Calculated properties

According to DFT-r2SCAN, SrAlSnH (space group P3m1) has a c13 of 17.95 GPa, a c33 of 58.97 GPa, a c44 of 31.64 GPa, a Poisson's ratio from the Hill-averaged bulk and shear moduli of 0.194, a vL (polycrystal) of 4.572 km/s and a polycrystalline transverse sound velocity of 2.816 km/s.

According to PBE+D3(BJ), ordered In₀.₅Ga₀.₅Se (space group R3m) has a c13 of 12.02 GPa, a c33 of 35.99 GPa, a c44 of 11.07 GPa and a Poisson's ratio from the Hill-averaged bulk and shear moduli of 0.249.